First-principles data

* Be1 O3 Sr2 [Cmce]: r2SCAN distance to the next valence band 0.00 eV
* BGGSe (BaGa2GeSe6) [P1]: r²SCAN+rVV10 distance to the next valence band 0.12 eV
* O8 Re1 Sc1 W1 [P3m1]: r²SCAN+rVV10 distance to the next valence band 0.00 eV
* Pm1 Rb2 Se4 Y1 [P2/m]: r²SCAN+rVV10 distance to the next valence band 0.00 eV
* Po1 Rb4 S1 [R-3m]: r²SCAN+rVV10 distance to the next valence band 0.00 eV
* As2 Cs3 K1 O5 [Cm]: r2SCAN distance to the next valence band 0.73 eV
* Cl4 Cu1 Na1 [P21/c]: r²SCAN+rVV10 distance to the next valence band 0.00 eV
* C11H13NO4 [P-1]: r²SCAN+rVV10 distance to the next valence band 0.16 eV
* LiAgO [I4/mmm]: r2SCAN distance to the next valence band 0.77 eV
* Ac1 H4 Ir1 [C2/c]: r2SCAN distance to the next valence band 0.13 eV
* Nd2 O6 Rb3 Sm1 [C2/m]: r2SCAN distance to the next valence band 0.00 eV
* F1 Lu1 O3 Se1 [P21/m]: r2SCAN distance to the next valence band 0.00 eV